Simulation summary

an O vacancy in amorphous In-Mg oxide (In:Mg = 5:1) by HSE06 hybrid DFT (remark: a learned potential made the glass; not checked against measurements) -> standard deviation among sites of the lowest single-hop migration barrier of the vacancy, charge state +2 0.30 eV
hydrogen interstitial (H_i) in a-In-Ga-Zn-O with In:Ga:Zn = 1:4:1 by HSE06 (relaxed in HSE06) (remark: a learned potential made the glass; not checked against measurements; in r2SCAN it would probably ionise first at some sites; a larger cell would probably lower r2SCAN's barrier at some sites) -> σ_sites of the minimum single-hop barrier for H moving from a metal to a hydroxyl, q = -1 0.38 eV
O vacancy with two H inside, in amorphous InGaO (cation ratio In:Ga = 1:5) by r2SCAN meta-GGA (remark: a learned potential made the glass; not checked against measurements) -> standard deviation across sites of the minimum single-step activation energy for 2 M–H → M–H + OH (M = metal, q = 0) 0.36 eV
O vacancy with two H inside, in amorphous InGaO (cation ratio In:Ga = 1:1) by DD-PBE0 (remark: a learned potential made the glass; not checked against measurements) -> standard deviation of the minimum single-jump activation energy across sites (H hopping among metals, charge 0) 0.52 eV, standard deviation across sites of the minimum single-step activation energy for 2 M–H → M–H + OH (M = metal, q = 0) 0.09 eV
O vacancy occupied by two H in amorphous In-Ga-Zn oxide with In:Ga:Zn = 1:1:4 by HSE06 hybrid DFT (remark: a learned potential made the glass; not checked against measurements) -> standard deviation across sites of the minimum single-step activation energy for 2 M–H → M–H + OH (M = metal, q = 0) 0.24 eV
interstitial Cl in amorphous In-Zn oxide (In:Zn = 1:3) by HSE06 hybrid DFT (remark: a learned potential made the glass; not checked against measurements; a lower hop is often missed; one hop doesn't show how mobile it is) -> σ(E_m,min) over sites, Cl single hop, q = -1 0.59 eV
oxygen vacancy in amorphous indium–tin oxide (In:Sn atomic ratio 5:1) by HSE06 (relaxed in HSE06) (remark: a learned potential made the glass; not checked against measurements) -> standard deviation among sites of the lowest single-hop migration barrier of the vacancy, charge state +2 0.42 eV
one F atom replacing one O atom in amorphous In-Ga-Zn oxide (In:Ga:Zn atomic ratio 2:1:2) by HSE06 hybrid DFT (remark: a learned potential made the glass; not checked against measurements; a lower hop is often missed; one hop doesn't show how mobile it is) -> σ(E_m,min) over sites, F single hop, q = +1 0.63 eV
chlorine interstitial (Cl_i) in a-In-Ga-Zn-O with In:Ga:Zn = 4:2:3 by HSE06 (relaxed in HSE06) (remark: a learned potential made the glass; not checked against measurements; a lower hop is often missed; one hop doesn't show how mobile it is) -> σ(E_m,min) over sites, Cl single hop, q = -1 0.31 eV
Cl interstitial in amorphous In-Ga-O (In:Ga = 1:2) by HSE06 hybrid DFT (remark: a learned potential made the glass; not checked against measurements; a lower hop is often missed; one hop doesn't show how mobile it is) -> σ(E_m,min) over sites, Cl single hop, q = -1 0.54 eV
H interstitial in amorphous In-Sn-O (In:Sn = 1:1) by DD-PBE0 (remark: a learned potential made the glass; not checked against measurements; in r2SCAN it would probably ionise first at some sites; a larger cell would probably lower r2SCAN's barrier at some sites) -> standard deviation of the minimum single-jump activation energy across sites (H hopping among metals, charge -1) 0.33 eV
oxygen vacancy in amorphous tin–zinc oxide (Sn:Zn atomic ratio 1:2) by HSE06 (relaxed in HSE06) (remark: a learned potential made the glass; not checked against measurements) -> standard deviation among sites of the lowest single-hop migration barrier of the vacancy, charge state +2 0.35 eV
Cl on O's site in amorphous Ga-Zn oxide (Ga:Zn = 1:2) by HSE06 (relaxed in HSE06) (remark: a learned potential made the glass; not checked against measurements; a lower hop is often missed; one hop doesn't show how mobile it is) -> σ(E_m,min) over sites, Cl single hop, q = +1 0.50 eV
interstitial F in amorphous In2O3 by HISS (remark: a learned potential made the glass; not checked against measurements; a lower hop is often missed; one hop doesn't show how mobile it is) -> σ(E_m,min) over sites, F single hop, q = -1 0.40 eV
F on O's site in amorphous InGaZnO4 of low density (4.75 g/cm³) by HSE06 hybrid DFT (remark: a learned potential made the glass; not checked against measurements; a lower hop is often missed; one hop doesn't show how mobile it is) -> σ(E_m,min) over sites, F single hop, q = +1 0.47 eV
interstitial H in amorphous In-Sc oxide (In:Sc = 5:1) by HISS (remark: a learned potential made the glass; not checked against measurements; only 4 of 12 sites gave a value; in r2SCAN it would probably ionise first at most sites) -> σ_sites of the minimum single-hop barrier for H moving from a metal to a hydroxyl, q = -1 0.34 eV